Simulation summary

VO2(B) (C2/m) by GGA-PBE → DOS within ~0.4 eV of EF 0.384 states/eV per atom, spin polarisation near the Fermi level 95.09 %, maximum local spin moment 1.264 μ_B